We ran r²SCAN+U on NaCe2TaO6 (P21/c) and found that its first-neighbor distance r(Ta–O) is 1.98 Å, its first-neighbor distance r(Na–O) is 2.32 Å and its first-neighbor distance r(Ce–O) is 2.33 Å.
We ran r²SCAN on MnNi5Se (P4/mmm) and found that its first-neighbor distance r(Ni–Se) is 2.40 Å, its first-neighbor distance r(Mn–Ni) is 2.52 Å and its shortest Ni–Ni distance is 2.52 Å.
When Rb3Tm2Cu4Br13 (Pn-3) is calculated with r²SCAN+rVV10, the first-neighbor distance r(Cu–Br) is 2.42 Å, the first-neighbor distance r(Tm–Br) is 2.75 Å and the first-neighbor distance r(Rb–Br) is 3.53 Å.
We ran r²SCAN on MgCrB4 (Immm) and found that its shortest B–B distance is 1.70 Å, its first-neighbor distance r(Cr–B) is 2.37 Å and its first-neighbor distance r(Mg–B) is 2.38 Å.
When Ba3WN3 (P63/m) is calculated with r²SCAN+rVV10, the first-neighbor distance r(W–N) is 1.85 Å and the first-neighbor distance r(Ba–N) is 2.86 Å.
When NiRhCuAl (F-43m) is calculated with r²SCAN, the first-neighbor distance r(Ni–Al) is 2.51 Å, the first-neighbor distance r(Ni–Cu) is 2.51 Å and the first-neighbor distance r(Rh–Cu) is 2.51 Å.
We ran r²SCAN on Hf2Ti3Bi2 (C2/m) and found that its first-neighbor distance r(Ti–Bi) is 2.85 Å and its first-neighbor distance r(Hf–Ti) is 2.96 Å.
We ran r²SCAN+rVV10 on Sr3Pm2UP6 (C2/m) and found that its first-neighbor distance r(U–P) is 2.70 Å, its first-neighbor distance r(Pm–P) is 2.91 Å and its first-neighbor distance r(Sr–P) is 3.04 Å.